Calculated properties

Crystal; Symmetry; Case; Functional; Remark; Result
ordered Zr0.5Hf0.5O2; P21/m; substitutional In impurity at the Zr site, 1 in every 4 substituted; PBE; -; "net spin moment of the cell 1 μB; largest spin moment on one atom 0.524 μB"
Ba2CoO4; Pnma; Pt substituting for Co, 1 in 4; PBEsol; not the ground state; "net spin moment of the cell 15 μB; largest spin moment on one atom 2.733 μB"
wurtzite BP; -; neutral P vacancy, calculated in a cell of 36 atoms; rVV10; -; "net spin moment of the cell 1.011 μB; largest spin moment on one atom 0.144 μB"
PbCdTe2; R-3m; neutral Cd-on-Te antisite defect, calculated in a cell of 28 atoms; PBEsol; doubtful: the moment doesn't fit the electron count, so bands are partly filled on this k-mesh; "net spin moment of the cell 0.603 μB; largest spin moment on one atom 0.025 μB"
CdI2-type MgBr2; -; substitutional In impurity at the Mg site, biaxial ε∥ = -0.5% on (0001), 11.1% In; B3LYP; doubtful; net spin moment of the cell 1 μB
BiF5; I4/m; Ir substituting for Bi, 1 in 4; PBEsol; doubtful: the moment doesn't fit the electron count, so bands are partly filled on this k-mesh; "net spin moment of the cell 2.659 μB; largest spin moment on one atom 1.373 μB"
demicheleite-(Cl) (BiSCl); Pnma; neutral S-on-Cl antisite defect, calculated in a cell of 24 atoms; PBE+D3(BJ); -; "net spin moment of the cell 1 μB; largest spin moment on one atom 0.544 μB"
Ge2Si5; Imm2; neutral Cu interstitial, 28-atom cell; SCAN; doubtful; "net spin moment of the cell 0.104 μB; largest spin moment on one atom 0.017 μB"